[DFT (r2SCAN)] Nb2Cr4Al3C3 (C2/c): formation energy = -0.32 eV per atom
[DFT (r2SCAN)] tetralithium silicate (Li4SiO4) (Cmcm): formation energy = -2.55 eV per atom [measured: Li4SiO4 (P21/m): formation enthalpy = -552.5 kcal/mol (298 K, crystalline, from the elements)]
[DFT (r2SCAN)] Nb3Rh (Fm-3m): formation energy = -0.23 eV per atom
[DFT (r2SCAN)] Sr2ScPt4Al3 (P-4m2): formation energy = -1.06 eV per atom
[DFT (r2SCAN)] TlAg2ScF6 (R-3): formation energy = -2.54 eV per atom
[r²SCAN+rVV10] NbP2Se6 (P1): formation energy = -0.35 eV per atom
[DFT (r2SCAN)] Sc6Ru5Rh (Immm): formation energy = -0.66 eV per atom
[r²SCAN+rVV10] Li6PbI8 (Fm-3m): formation energy = -1.22 eV per atom
[DFT (r2SCAN)] SrPtAs2 (P2/m): formation energy = -0.94 eV per atom
[DFT (r2SCAN)] MgIr7 (Fm-3m): formation energy = -0.15 eV per atom
[r²SCAN+rVV10] Cs6MgCl8 (Fm-3m): formation energy = -2.27 eV per atom
[r²SCAN+rVV10] C10H14B2Cl4N2O4Pd (P-1): formation energy = -0.57 eV per atom
[DFT (r2SCAN)] Y2MgPt4Ge3 (P-4m2): formation energy = -0.97 eV per atom
[DFT (r2SCAN)] NbZn3Al3 (R-3m): formation energy = -0.20 eV per atom
[DFT (r2SCAN)] SrCr4S7 (P21): formation energy = -1.25 eV per atom
[DFT (r2SCAN)] Sr4Pt3Cu (Pmm2): formation energy = -0.71 eV per atom
[DFT (r2SCAN)] Sr2Mg16In (R3m): formation energy = -0.08 eV per atom
[DFT (r2SCAN)] Sc4AlC2S (P-6m2): formation energy = -1.02 eV per atom
[DFT (r2SCAN)] TlUOsO6 (Imma): formation energy = -2.03 eV per atom
[DFT (r2SCAN)] Rb3Sr(BO3)2 (P-3m1): formation energy = -2.35 eV per atom
[r²SCAN+rVV10] TmAgTe2 (P-3m1): formation energy = -1.05 eV per atom
[DFT (r2SCAN)] CaAu3Ge (P4/nmm): formation energy = -0.49 eV per atom
[r²SCAN+rVV10] Rb2TlI3 (C2/m): formation energy = -1.37 eV per atom
[DFT (r2SCAN)] Ni8Ir2Ga (C2/m): formation energy = -0.08 eV per atom
[DFT (r2SCAN)] MgGaAl4 (Cmmm): formation energy = 0.01 eV per atom
[DFT (r2SCAN)] Ba3Zn2Sn4 (C2/m): formation energy = -0.66 eV per atom
[DFT (r2SCAN)] ScCu4ZnAl2 (R-3m): formation energy = -0.24 eV per atom
[DFT (r2SCAN)] La2Si (C2/m): formation energy = -0.57 eV per atom
[DFT (r2SCAN)] MgZnAl3 (P21/m): formation energy = 0.05 eV per atom
[DFT (r2SCAN)] La2TaIr4Ge3 (P-4m2): formation energy = -0.84 eV per atom
[DFT (r2SCAN)] ErNi2B2C (I4/mmm): formation energy = -0.58 eV per atom
[DFT (r2SCAN)] BaAuAl3 (I4mm): formation energy = -0.50 eV per atom